Computed values

The point defect P_N in Zr2N2Se (space group P6_3/mmc) (1/16 substitution) was studied in HSE06, where its calculated largest energy gap near the Fermi level equals 0.739 eV and its calculated energy gap between occupied and unoccupied states equals 0.739 eV.

Within HSE06, MgAgBi(110) (space group F-43m) (d_slab = 11.7 Å) is found to have a vacuum work function of 4.13 eV.

Cs2AgCuBr6(100) (space group I4/mmm) (d_slab = 3.7 Å) was studied in r2SCAN, where its electron affinity (EA) equals 5.82 eV.

Within DD-r2SCANH, the point defect P_S in MoSCl3 (space group P-1) (1/8 substitution) is found to have a total magnetization of the cell of 7 μ_B and a largest on-site spin moment of 1.158 μ_B.

Within HISS, a (10-10) slab of Nb2CoAl3 (around 13 Å in thickness, indices relative to the ordered structure's axes) is found to have a vacuum work function of 3.98 eV.

Within r2SCAN, the point defect N_O (site 2 of 2) in Sc2VAlO6 (space group R3) (N doping level: 4.17%) is found to have a total magnetization of the cell of 7 μ_B and a largest on-site spin moment of 1.575 μ_B.

Ba2SrRuO5 (space group Immm) was studied in SevenNet-0 (machine-learned potential), where its ΔEf equals -2.12 eV/atom.

Mn2GeSe4 (space group I-42m) was studied in MGGAC (remark: not the ground state), where its largest on-site spin moment equals 4.489 μ_B.